Simulation summary

transition-state theory on optB88-vdW//r2SCAN+rVV10 run on clean TiN (100) facet, reaction GaMe3 → GaMe2* + Me* (GaMe3 = trimethylgallium) at a full inhibitor layer of butanethiol (bound by BuSH → C4H9S* + ½ H2; 5.6 per nm²), 10 Pa gas pressure, 1.78 nm² cell (remark: not checked against measurements; from a constrained structure, not a true saddle; its electronic state is in doubt; the final products' energy is unknown; the inhibitors move aside, over an unknown barrier; the reference layer relaxed to a lower form; with estimated vibrations) finished: log10 of the site-normalized net reaction rate in s⁻¹ at 150 °C, with competing channels neglected = -41.4, log10 of the site-normalized net reaction rate in s⁻¹ at 250 °C, with competing channels neglected = -33.8, log10 of the site-normalized net reaction rate in s⁻¹ at 350 °C, with competing channels neglected = -28.5
transition-state theory on optB88-vdW//r2SCAN+rVV10 run on amorphous WO3 with 4.1 OH per nm² (a model of tungsten's native oxide), carrying the product of Mo(PhEt)2 → Mo(PhEt)* + PhEt, reaction Mo(PhEt)* + H2 → MoH(PhEt·H)*, 1.46 nm² cell, gas at 10 Pa (remark: not checked against measurements; a higher saddle may lie on the way; a lower path may exist; one patch of a glass that a learned potential made; the precursor's own reaction is doubtful; the product can fall back, so it assumes a further step that takes 1 s; with estimated vibrations) finished: log10 of the site-normalized net reaction rate in s⁻¹ at 150 °C, with competing channels neglected = -11.5, log10 of the site-normalized net reaction rate in s⁻¹ at 250 °C, with competing channels neglected = -11.3, log10 of the site-normalized net reaction rate in s⁻¹ at 350 °C, with competing channels neglected = -11.1, log10 of the site-normalized net reaction rate in s⁻¹ at 450 °C, with competing channels neglected = -11.0
transition-state theory on r2SCAN+rVV10 run on bare Mo(110) slab, reaction C8H18O3P* + H2 → OctPO3H2 + H* at a full inhibitor layer of octylphosphonic acid (bound by OctPO3H2 → PC8H18O3* + ½ H2; 5.9 per nm²), 10 Pa gas pressure, 1.54 nm² cell (remark: this method missed its lab check on layers' densities and losses; other bonds change too; the loss may only thin the layer) finished: log10 of the site-normalized net reaction rate in s⁻¹ at 150 °C, with competing channels neglected = -11.2, log10 of the site-normalized net reaction rate in s⁻¹ at 250 °C, with competing channels neglected = -8.5, log10 of the site-normalized net reaction rate in s⁻¹ at 350 °C, with competing channels neglected = -6.7, log10 of the site-normalized net reaction rate in s⁻¹ at 450 °C, with competing channels neglected = -5.4
transition-state theory on rev-vdW-DF2//r2SCAN+rVV10 run on aminated (001) surface of monoclinic HfO2 with bridging NH2 and OH densities of 3.8 and 3.8 nm⁻², respectively, reaction Hf(NMe2)4 → HfC8H24N4(H)* (in which the surface's O-H bond parts, with what it took from the surface in brackets; Hf(NMe2)4 = tetrakis(dimethylamido)hafnium), 10 Pa gas pressure, 1.06 nm² cell (remark: this method missed its lab check on sticking probabilities; crowded by its periodic images; the product can fall back, so it assumes a further step that takes 1 s; the slab has a lower form; with estimated vibrations) finished: log10 of the site-normalized net reaction rate in s⁻¹ at 150 °C, with competing channels neglected = -1.6, log10 of the site-normalized net reaction rate in s⁻¹ at 250 °C, with competing channels neglected = -5.1, log10 of the site-normalized net reaction rate in s⁻¹ at 350 °C, with competing channels neglected = -7.4, log10 of the site-normalized net reaction rate in s⁻¹ at 450 °C, with competing channels neglected = -9.1
transition-state theory on optB88-vdW//r2SCAN+rVV10 run on bare Ru(0001) slab, reaction RuO4 → RuO3* + O* at a full inhibitor layer of ethanethiol (bound by EtSH → C2H5S* + ½ H2; 6.3 per nm²), 10 Pa gas pressure, 1.57 nm² cell (remark: not checked against measurements; each molecule is taken to wait as the bound ion; from a constrained structure, not a true saddle; the adsorbed precursor is ionized, so this holds only at about one per cell; the inhibitors move aside, over an unknown barrier; the rate leaves out the wait in a deeper state, so may be far too fast; the top may be a constrained point on the way into the layer; with estimated vibrations) finished: log10 of the site-normalized net reaction rate in s⁻¹ at 350 °C, with competing channels neglected = 2.3
transition-state theory on optB88-vdW//r2SCAN+rVV10 run on H-passivated Si(100)-2×1 with each dimer atom bonded to one H, reaction Si-H* + MoOCl4 → Si-Cl* + MoHOCl3, 10 Pa gas pressure, 1.18 nm² cell (remark: r2SCAN+rVV10 missed its lab check on sticking probabilities; an electron probably moves on adsorption) finished: log10 of the site-normalized net reaction rate in s⁻¹ at 150 °C, with competing channels neglected = -0.7, log10 of the site-normalized net reaction rate in s⁻¹ at 250 °C, with competing channels neglected = -0.7, log10 of the site-normalized net reaction rate in s⁻¹ at 350 °C, with competing channels neglected = -0.6, log10 of the site-normalized net reaction rate in s⁻¹ at 450 °C, with competing channels neglected = -0.6
transition-state theory on optB88-vdW//r2SCAN+rVV10 run on bare Cu(111), reaction Ru(chd)(CO)3 → Ru(chd)(CO)2* + CO* (Ru(chd)(CO)3 = tricarbonyl(1,3-cyclohexadiene)ruthenium), 0.88 nm² cell, gas at 10 Pa (remark: r2SCAN+rVV10 missed its lab check on sticking probabilities; a lower, reacted state exists; the product can fall back, so it assumes a further step that takes 1 s) finished: log10 of the site-normalized net reaction rate in s⁻¹ at 150 °C, with competing channels neglected = 0.2, log10 of the site-normalized net reaction rate in s⁻¹ at 250 °C, with competing channels neglected = -2.6, log10 of the site-normalized net reaction rate in s⁻¹ at 350 °C, with competing channels neglected = -4.4, log10 of the site-normalized net reaction rate in s⁻¹ at 450 °C, with competing channels neglected = -5.7
transition-state theory on r2SCAN+rVV10 run on amorphous InGaZnO4 with 6.9 OH per nm², reaction Ru(dmbd)(CO)3 → Ru(dmbd)(CO)2* + CO (Ru(dmbd)(CO)3 = tricarbonyl(2,3-dimethylbutadiene)ruthenium), 1.16 nm² cell, gas at 10 Pa (remark: this method missed its lab check on sticking probabilities; one patch of a glass that a learned potential made; the slab has a lower form) finished: log10 of the site-normalized net reaction rate in s⁻¹ at 150 °C, with competing channels neglected = -8.8, log10 of the site-normalized net reaction rate in s⁻¹ at 250 °C, with competing channels neglected = -7.4, log10 of the site-normalized net reaction rate in s⁻¹ at 350 °C, with competing channels neglected = -6.5, log10 of the site-normalized net reaction rate in s⁻¹ at 450 °C, with competing channels neglected = -5.7
transition-state theory on optB88-vdW//r2SCAN+rVV10 run on methylated amorphous SiO2 as a model for SiOCH, with 2.8 Si–CH3 nm⁻² and 1.4 OH nm⁻², reaction OH* + Si(OH)(OtBu)3 → C12H27O4Si* + H2O (Si(OH)(OtBu)3 = tris(tert-butoxy)(hydroxy)silane) at a full inhibitor layer of (dimethylamino)trimethylsilane (bound by SiMe3(NMe2) + H* → SiC3H9* + C2H7N; 0.7 per nm²), 10 Pa gas pressure, 1.45 nm² cell (remark: not checked against measurements; one patch of a glass that a learned potential made; the slab may have a lower form; with estimated vibrations) finished: log10 of the site-normalized net reaction rate in s⁻¹ at 150 °C, with competing channels neglected = -10.4, log10 of the site-normalized net reaction rate in s⁻¹ at 250 °C, with competing channels neglected = -9.1, log10 of the site-normalized net reaction rate in s⁻¹ at 350 °C, with competing channels neglected = -8.2
transition-state theory on r2SCAN+rVV10 run on amorphous MoO3 with 4.1 OH/nm² (native-oxide model for Mo) after O-H* + MoO2Br2 → O-MoO2Br* + HBr, reaction MoO2Br* + H2 → MoHO2* + HBr, 10 Pa gas pressure, 1.46 nm² cell (remark: not checked against measurements; one patch of a glass that a learned potential made; the precursor's own reaction is doubtful) finished: log10 of the site-normalized net reaction rate in s⁻¹ at 150 °C, with competing channels neglected = -12.1, log10 of the site-normalized net reaction rate in s⁻¹ at 250 °C, with competing channels neglected = -9.3, log10 of the site-normalized net reaction rate in s⁻¹ at 350 °C, with competing channels neglected = -7.4, log10 of the site-normalized net reaction rate in s⁻¹ at 450 °C, with competing channels neglected = -6.1
transition-state theory on optB88-vdW//r2SCAN+rVV10 run on hydroxylated m-ZrO2(-111), bridging OH coverage 4.5 nm⁻², reaction O-[C5H13O2Si]* + MoCl5 → O-MoCl4* + [C5H13O2Si]Cl* at a full inhibitor layer of trimethoxy(propyl)silane (bound by Si(nPr)(OMe)3 + H* → SiC5H13O2* + CH4O; 2.3 per nm²), less one molecule per cell,, 10 Pa gas pressure, 1.33 nm² cell (remark: not checked against measurements; an unconfirmed saddle; other bonds change too; the product can fall back, so it assumes a further step that takes 1 s; with estimated vibrations) finished: log10 of the site-normalized net reaction rate in s⁻¹ at 250 °C, with competing channels neglected = 4.1, log10 of the site-normalized net reaction rate in s⁻¹ at 400 °C, with competing channels neglected = 3.6, log10 of the site-normalized net reaction rate in s⁻¹ at 550 °C, with competing channels neglected = 0.6
transition-state theory on ωB97M-V//r2SCAN+rVV10 run on amorphous TiO2 at an OH density of 4.1 per nm² on which Mo(cht)(CO)3 has bound as O-Mo(CO)3(cht·H)* by taking H from a surface O-H*, reaction Mo(CO)3(cht·H)* + H2 → Mo(CO)2(cht·H)(H2)* + CO, 10 Pa gas pressure, 1.46 nm² cell (remark: not checked against measurements; a lower path may exist; one patch of a glass that a learned potential made; the ligand could probably leave far faster unaided) finished: log10 of the site-normalized net reaction rate in s⁻¹ at 150 °C, with competing channels neglected = -2.7, log10 of the site-normalized net reaction rate in s⁻¹ at 250 °C, with competing channels neglected = -1.3, log10 of the site-normalized net reaction rate in s⁻¹ at 350 °C, with competing channels neglected = -0.4, log10 of the site-normalized net reaction rate in s⁻¹ at 450 °C, with competing channels neglected = 0.2